Relaxed structures from a DFT study of CuI adsorbed on Cu(111)

They can include metastable forms and reference structures, such as a clean host or a free molecule. Learned potentials proposed many of the starting structures, and made any amorphous part.

A slab (Cu65I), relaxed in rev-vdW-DF2 with the first 32 atoms held:
66
Lattice="10.2041 0 0 -5.102 8.837 0 0 0 22.5" pbc="T T F"
Cu 1.276 0.736 6
Cu 3.826 0.736 6
Cu 6.378 0.736 6
Cu 8.929 0.736 6
Cu 0 2.946 6
Cu 2.551 2.946 6
Cu 5.102 2.946 6
Cu 7.653 2.946 6
Cu -1.276 5.155 6
Cu 1.275 5.155 6
Cu 3.826 5.155 6
Cu 6.378 5.155 6
Cu -2.551 7.364 6
Cu 0 7.364 6
Cu 2.551 7.364 6
Cu 5.102 7.364 6
Cu 0 0 8.083
Cu 2.551 0 8.083
Cu 5.102 0 8.083
Cu 7.653 0 8.083
Cu -1.276 2.209 8.083
Cu 1.275 2.209 8.083
Cu 3.826 2.209 8.083
Cu 6.378 2.209 8.083
Cu -2.551 4.418 8.083
Cu 0 4.418 8.083
Cu 2.551 4.418 8.083
Cu 5.102 4.418 8.083
Cu -3.827 6.628 8.083
Cu -1.276 6.628 8.083
Cu 1.276 6.628 8.083
Cu 3.826 6.628 8.083
Cu 2.523 1.494 10.149
Cu 5.065 1.497 10.134
Cu 7.632 1.486 10.144
Cu -1.304 3.701 10.148
Cu 1.25 3.699 10.145
Cu 6.344 3.699 10.137
Cu -0.031 5.903 10.147
Cu -3.855 8.12 10.148
Cu 1.251 8.104 10.141
Cu -0.044 1.483 10.176
Cu 3.802 3.697 10.151
Cu -2.585 5.906 10.159
Cu 2.524 5.921 10.172
Cu 5.076 5.902 10.157
Cu -1.304 8.123 10.152
Cu 3.79 8.123 10.173
Cu 6.3 0.715 12.12
Cu 1.257 0.757 12.21
Cu 3.788 0.764 12.229
Cu -0.023 2.981 12.204
Cu 2.517 2.969 12.213
Cu 5.058 2.984 12.248
Cu 7.633 3.006 12.178
Cu -1.309 5.182 12.218
Cu 1.239 5.172 12.214
Cu 3.794 5.175 12.216
Cu 6.343 5.166 12.245
Cu -2.583 7.384 12.22
Cu -0.058 7.363 12.197
Cu 5.093 7.369 12.198
Cu 8.911 0.769 12.274
Cu 2.512 7.37 12.267
Cu 6.42 2.082 14.05
I 7.901 0.08 14.736
